r²SCAN predicts that ZnPd$_{6}$Cr (P4/mmm, No. 123) has a net magnetic moment μ of 0.00 μB/atom.
r²SCAN gives Hg$_{2}$TlCs$_{2}$F$_{7}$ (I4/mmm, No. 139) a minimum Hg–F interatomic distance of 2.25 Å, a minimum Cs–F interatomic distance of 2.94 Å and a minimum Tl–F interatomic distance of 3.13 Å.
r²SCAN gives HfMgF$_{6}$ (R$\bar{3}$, No. 148) a pressure derivative of the band gap of 491 meV/GPa, a calculated band gap volume deformation potential of -3.67 eV, a calculated direct band gap deformation potential ∂E$_{g}$,dir/∂ln V of -3.67 eV and a K of 7.5 GPa.
r²SCAN predicts that Fe3Pt4Zn (Pmmm) has a Fe 3d electron count per atom (filled states) of 6.5, a centre of gravity of the occupied Fe 3d states with respect to the Fermi energy of -3.83 eV, a Pt 5d electron count per atom (filled states) of 9.1, a centre of gravity of the occupied Pt 5d states with respect to the Fermi energy of -3.92 eV, a Zn 3d electron count per atom (filled states) of 10 and a centre of gravity of the occupied Zn 3d states with respect to the Fermi energy of -7.49 eV.